Q: What does a photodiode's simulation (drift-diffusion, with HSE06's gap and AMSET on r2SCAN's bands) give for Ba<sub>3</sub>MgSb<sub>2</sub>O<sub>9</sub> in P6<sub>3</sub>/mmc, No. 194?
A: The photodiode 3 dB bandwidth is 6.4364 GHz, the bandwidth × quantum efficiency is 6.44 GHz, the photodiode saturation current density is 1363.9 A/cm² and the photodiode quantum efficiency (QE) at 213 nm is 100 %.

Q: What does a photodiode's simulation (drift-diffusion, with HSE06's gap and carriers and r2SCAN+rVV10's spectrum) give for SrAu<sub>2</sub>GeSe<sub>4</sub> in I222, No. 23?
A: The photodiode 3 dB bandwidth is 1.98 GHz, the bandwidth × quantum efficiency is 0.25 GHz, the photodiode saturation current density is 488.3 A/cm² and the photodiode quantum efficiency (QE) at 850 nm is 13 %.

Q: What does a photodiode's simulation (drift-diffusion, with HSE06's gap and carriers and r2SCAN+rVV10's spectrum) give for ordered Mg<sub>0.25</sub>Cd<sub>0.75</sub>Se in P-43m, No. 215 (remark: for evenly absorbed light, since the calculation absorbs none)?
A: The photodiode 3 dB bandwidth is 8.63 GHz and the photodiode saturation current density is 2257.8 A/cm².

Q: What does a photodiode's simulation (drift-diffusion, with HSE06's gap and carriers and r2SCAN+rVV10's spectrum) give for CsBeSbSe<sub>3</sub> in Cmc2<sub>1</sub>, No. 36?
A: The photodiode 3 dB bandwidth is 7.45 GHz, the bandwidth × quantum efficiency is 7.43 GHz, the photodiode saturation current density is 2821.8 A/cm² and the photodiode quantum efficiency (QE) at 940 nm is 100 %.

Task: estimate the a photodiode's simulation (drift-diffusion, with HSE06's gap and carriers and r2SCAN's spectrum) result for wurtzstannite Cu<sub>2</sub>HgGeS<sub>4</sub>.
Answer: photodiode 3 dB bandwidth 3.29 GHz, bandwidth × quantum efficiency 2.24 GHz, photodiode saturation current density 846.2 A/cm² and photodiode quantum efficiency (QE) at 980 nm 68 %

Task: estimate the a photodiode's simulation (drift-diffusion, with HSE06's gap and AMSET on r2SCAN's bands) result for OsSbSe in P2<sub>1</sub>/c, No. 14 (wavelength: 620, thickness: 2500, diameter: 30, bias: 5, gap: HSE06, bands: semilocal).
Answer: photodiode 3 dB bandwidth 1.83 GHz, photodiode quantum efficiency (QE) at 620 nm 100 %, bandwidth × quantum efficiency 1.83 GHz and photodiode saturation current density 274.8 A/cm²

Q: What does a photodiode's simulation (drift-diffusion, with HSE06's gap and AMSET on r2SCAN's bands) give for CsNbCl6 in C2/c (wavelength: 330, thickness: 2000, diameter: 50, bias: 3, gap: HSE06, bands: semilocal)?
A: The photodiode 3 dB bandwidth is 0.04 GHz, the photodiode quantum efficiency (QE) at 330 nm is 100 %, the bandwidth × quantum efficiency is 0.04 GHz and the photodiode saturation current density is 1.5 A/cm².

Task: estimate the a photodiode's simulation (drift-diffusion from r2SCAN and HSE06, with an input set by hand) result for Ag2BeSnTe4 in I-4 (wavelength: 850, thickness: 800, diameter: 10, bias: 2.8, gap: HSE06, bands: hse06, electron mobility: 1100) (remark: with an input set by hand).
Answer: photodiode 3 dB bandwidth 43.61 GHz, photodiode quantum efficiency (QE) at 850 nm 98 %, bandwidth × quantum efficiency 42.70 GHz and photodiode saturation current density 15560.0 A/cm²

Task: estimate the a photodiode's simulation (drift-diffusion, with HSE06's gap and AMSET on r2SCAN's bands) result for YAlO3 in Pnma (remark: for evenly absorbed light, since the calculation absorbs none).
Answer: photodiode 3 dB bandwidth 1.41 GHz and photodiode saturation current density 613.8 A/cm²

Task: estimate the a photodiode's simulation (drift-diffusion, with HSE06's gap and AMSET on r2SCAN's bands) result for SrCeO<sub>3</sub> (strontium cerium oxide) in Pnma, No. 62.
Answer: photodiode 3 dB bandwidth 0.41 GHz, bandwidth × quantum efficiency 0.41 GHz, photodiode saturation current density 84.5 A/cm² and photodiode quantum efficiency (QE) at 248 nm 100 %

Q: What does a photodiode's simulation (drift-diffusion, with HSE06's gap and AMSET on r2SCAN's bands) give for Ba2Cu2O3 in C2/m?
A: The photodiode 3 dB bandwidth is 0.69 GHz, the bandwidth × quantum efficiency is 0.69 GHz, the photodiode saturation current density is 51.0 A/cm² and the photodiode quantum efficiency (QE) at 248 nm is 100 %.

Q: What does a photodiode's simulation (drift-diffusion, with HSE06's gap and AMSET on r2SCAN's bands) give for ordered Hg<sub>0.75</sub>Zn<sub>0.25</sub>S in I-42m, No. 121 (wavelength: 355, thickness: 2000, diameter: 50, bias: 3, gap: HSE06, bands: semilocal)?
A: The photodiode 3 dB bandwidth is 12.65 GHz, the photodiode quantum efficiency (QE) at 355 nm is 100 %, the bandwidth × quantum efficiency is 12.65 GHz and the photodiode saturation current density is 863.7 A/cm².

Q: What does a photodiode's simulation (drift-diffusion, with HSE06's gap and AMSET on r2SCAN's bands) give for TlIBr in Pnna, No. 52 (wavelength: 355, thickness: 2000, diameter: 50, bias: 3, gap: HSE06, bands: semilocal)?
A: The photodiode 3 dB bandwidth is 0.58 GHz, the photodiode quantum efficiency (QE) at 355 nm is 100 %, the bandwidth × quantum efficiency is 0.58 GHz and the photodiode saturation current density is 31.2 A/cm².

Q: What does a photodiode's simulation (drift-diffusion, with HSE06's gap and AMSET on r2SCAN's bands) give for BaAgBiSe<sub>3</sub> in P2<sub>1</sub>/c, No. 14 (wavelength: 355, thickness: 2000, diameter: 50, bias: 3, gap: HSE06, bands: semilocal)?
A: The photodiode 3 dB bandwidth is 1.13 GHz, the photodiode quantum efficiency (QE) at 355 nm is 100 %, the bandwidth × quantum efficiency is 1.13 GHz and the photodiode saturation current density is 139.7 A/cm².

Q: What does a photodiode's simulation (drift-diffusion, with HSE06's gap and AMSET on r2SCAN's bands) give for Li<sub>2</sub>C<sub>2</sub> (dilithium acetylide) in Immm, No. 71 (remark: for evenly absorbed light, since the calculation absorbs none)?
A: The photodiode 3 dB bandwidth is 0.48 GHz and the photodiode saturation current density is 65.2 A/cm².

Q: What does a photodiode's simulation (drift-diffusion, with HSE06's gap and AMSET on r2SCAN's bands) give for AlSiCN in P3m1, No. 156?
A: The photodiode 3 dB bandwidth is 18.79 GHz, the bandwidth × quantum efficiency is 18.79 GHz, the photodiode saturation current density is 1245.15 A/cm² and the photodiode quantum efficiency (QE) at 193 nm is 100 %.

Q: What does a photodiode's simulation (drift-diffusion, with HSE06's gap and carriers and r2SCAN's spectrum) give for BiScO<sub>4</sub> in P2/c, No. 13 (wavelength: 248, thickness: 2000, diameter: 50, bias: 3, gap: HSE06, bands: hse06)?
A: The photodiode 3 dB bandwidth is 5.52 GHz, the photodiode quantum efficiency (QE) at 248 nm is 100 %, the bandwidth × quantum efficiency is 5.52 GHz and the photodiode saturation current density is 434.3 A/cm².

Task: estimate the a photodiode's simulation (drift-diffusion, with HSE06's gap and AMSET on r2SCAN's bands) result for LiAl(CN<sub>2</sub>)<sub>2</sub> in Pbcn, No. 60.
Answer: photodiode 3 dB bandwidth 2.10 GHz, bandwidth × quantum efficiency 2.10 GHz, photodiode saturation current density 148.26 A/cm² and photodiode quantum efficiency (QE) at 193 nm 100 %

Task: estimate the a photodiode's simulation (drift-diffusion, with HSE06's gap and carriers and r2SCAN+rVV10's spectrum) result for BaSbSe<sub>2</sub>F in P-1, No. 2 (remark: for evenly absorbed light, since the calculation absorbs none).
Answer: photodiode 3 dB bandwidth 1.08 GHz and photodiode saturation current density 324.5 A/cm²

Q: What does a photodiode's simulation (drift-diffusion, with HSE06's gap and AMSET on r2SCAN's bands) give for Ag<sub>2</sub>W<sub>2</sub>O<sub>7</sub> (silver pyrotungstate) in P-1, No. 2 (wavelength: 248, thickness: 2000, diameter: 50, bias: 3, gap: HSE06, bands: semilocal)?
A: The photodiode 3 dB bandwidth is 0.37 GHz, the photodiode quantum efficiency (QE) at 248 nm is 100 %, the bandwidth × quantum efficiency is 0.37 GHz and the photodiode saturation current density is 27.7 A/cm².

Q: What does a photodiode's simulation (drift-diffusion, with HSE06's gap and AMSET on r2SCAN's bands) give for Zn<sub>3</sub>BeTe<sub>4</sub> in P-43m, No. 215?
A: The photodiode 3 dB bandwidth is 7.27 GHz, the bandwidth × quantum efficiency is 7.27 GHz, the photodiode saturation current density is 450.2 A/cm² and the photodiode quantum efficiency (QE) at 355 nm is 100 %.

Task: estimate the a photodiode's simulation (drift-diffusion, with HSE06's gap and AMSET on r2SCAN's bands) result for YScO<sub>3</sub> (yttrium orthoscandate) in Pnma, No. 62.
Answer: photodiode 3 dB bandwidth 2.23 GHz, bandwidth × quantum efficiency 1.58 GHz, photodiode saturation current density 2004.7 A/cm² and photodiode quantum efficiency (QE) at 193 nm 71 %

Q: What does a photodiode's simulation (drift-diffusion, with HSE06's gap and AMSET on r2SCAN's bands) give for PbBiO<sub>2</sub>I (lead bismuth oxyiodide) in Cmcm, No. 63?
A: The photodiode 3 dB bandwidth is 3.98 GHz, the bandwidth × quantum efficiency is 0.221 GHz and the photodiode saturation current density is 3024.5 A/cm².

Task: estimate the a photodiode's simulation (drift-diffusion, with HSE06's gap and AMSET on r2SCAN's bands) result for orthorhombic barium silicide in Pnma, No. 62.
Answer: photodiode 3 dB bandwidth 1.35 GHz, bandwidth × quantum efficiency 1.35 GHz, photodiode saturation current density 89.4 A/cm² and photodiode quantum efficiency (QE) at 193 nm 100 %